Simulation summary

[r2SCAN+rVV10] bare GaN(10-10), reaction TiCl4 → TiCl3* + Cl* (dissociative adsorption), calculated in a cell of 0.99 square nanometers (remark: this method missed its lab check on barriers; a higher saddle may lie on the way; other bonds change too; the saddle covers only a later part of the step; the saddle covers only part of the step): barrier ΔE‡ to the back reaction = 0.28 eV